Simulation summary

RPBE gives S segregated at the Σ5 (310)[001] symmetric tilt grain boundary in fcc Ir (Γ = 1/0.94 atoms/nm²) (remark: the same calculation in r2SCAN missed its lab check) an energy change on moving the solute from a substitutional site in bulk Ir to the most stable segregation site of -1.80 eV.